When Mo₇Ta in P4/mmm, #123 is calculated with EAM (force field), the lowest optical phonon at the zone centre (negative if imaginary) is 131.3 cm⁻¹.
We ran MACE-MPA-0 (machine-learned potential) on ordered CdS₀.₅Se₀.₂₅Te₀.₂₅ in P3m1, #156 and found that its lowest optical phonon at the zone centre (negative if imaginary) is 26.89 cm⁻¹.
When C6H14As4O4Te2 in P-1 is calculated with rVV10, the lowest optical phonon at the zone centre (negative if imaginary) is 10.30 cm⁻¹.
We ran PET-OMat-S (machine-learned potential) on Ni₃TiSi₂ in C2/m, #12 and found that its lowest optical phonon at the zone centre (negative if imaginary) is 58.83 cm⁻¹.
We ran HISS on ordered MnSe₀.₅Te₀.₅ in P3m1, #156 (remark: not the ground state) and found that its lowest optical phonon at the zone centre (negative if imaginary) is 43.79 cm⁻¹.
When Hf2PdZn in Fm-3m is calculated with PET-MAD-S 1.6 (machine-learned potential), the lowest optical phonon at the zone centre (negative if imaginary) is 54.09 cm⁻¹.
We ran GGA-PBEsol on ordered Cd₀.₂Mg₀.₈Se₀.₂Te₀.₈ in Imm2, #44 and found that its lowest optical phonon at the zone centre (negative if imaginary) is 33.74 cm⁻¹.
When TaRuW2Mo2 in I4/mmm is calculated with PET-OMat-S (machine-learned potential), the lowest optical phonon at the zone centre (negative if imaginary) is 78.54 cm⁻¹.
When CaTcF6 in P312 is calculated with PET-MAD-S 1.6 (machine-learned potential), the lowest optical phonon at the zone centre (negative if imaginary) is 65.79 cm⁻¹.
We ran Stillinger-Weber (force field) on Hg₃STe₂ in Imm2, #44 and found that its lowest optical phonon at the zone centre (negative if imaginary) is 46.94 cm⁻¹.
When Al₂RuIr₂MnZr₂ in P-4m2, #115 is calculated with MACE-MPA-0 (machine-learned potential), the lowest optical phonon at the zone centre (negative if imaginary) is 97.43 cm⁻¹.
When Zn2ScPN4 in I-4 is calculated with MACE-MPA-0 (machine-learned potential), the lowest optical phonon at the zone centre (negative if imaginary) is 144.3 cm⁻¹.
When C₃H₆N₂S in P2₁/c, #14 (under 0.5 GPa) is calculated with PET-OMAD-S+D3(BJ) (machine-learned potential), the lowest optical phonon at the zone centre (negative if imaginary) is 44.08 cm⁻¹.
We ran Stillinger-Weber (force field) on Cd5S4Te in I-4 and found that its lowest optical phonon at the zone centre (negative if imaginary) is 102.2 cm⁻¹.
We ran MACE-MPA-0 (machine-learned potential) on NiCuTi₄ in P4/mmm, #123 and found that its lowest optical phonon at the zone centre (negative if imaginary) is 109.1 cm⁻¹.
We ran CHGNet 0.3.0 (machine-learned potential) on AlIn₂NiO₆ in R3, #146 and found that its lowest optical phonon at the zone centre (negative if imaginary) is 120.5 cm⁻¹.
We ran PET-OMat-S (machine-learned potential) on Ti5Pb3 in Cmmm and found that its lowest optical phonon at the zone centre (negative if imaginary) is 15.06 cm⁻¹.
When PtCoFe₂ in P-6m2, #187 is calculated with MACE-MPA-0 (machine-learned potential), the lowest optical phonon at the zone centre (negative if imaginary) is 61.83 cm⁻¹.
We ran GGA-PBEsol on Ti5NbRu6 in Immm and found that its lowest optical phonon at the zone centre (negative if imaginary) is 144.9 cm⁻¹.
When C₄₂F₂₈ in P-1, #2 is calculated with rVV10, the lowest optical phonon at the zone centre (negative if imaginary) is 27.53 cm⁻¹.
We ran PET-MAD-S 1.6 (machine-learned potential) on ordered SnS₀.₂Te₀.₈ in C2/m, #12 and found that its lowest optical phonon at the zone centre (negative if imaginary) is -59.38 cm⁻¹.
When Pd₂RhFe in P4/mmm, #123 is calculated with PET-OMat-S (machine-learned potential), the lowest optical phonon at the zone centre (negative if imaginary) is 133.8 cm⁻¹.
When yttrium heptatantalate in P-6c2, #188 is calculated with GGA-PBEsol, the lowest optical phonon at the zone centre (negative if imaginary) is 41.05 cm⁻¹, the mean electronic relative permittivity is 5.549, the long-wavelength refractive index (mean over directions) is 2.356 and the birefringence (extraordinary less ordinary index) is 0.082.
When C₁₀H₁₆N₄O₄ in P2₁/c, #14 (under 3 GPa) is calculated with HSE06+D3(BJ), the lowest optical phonon at the zone centre (negative if imaginary) is 22.41 cm⁻¹.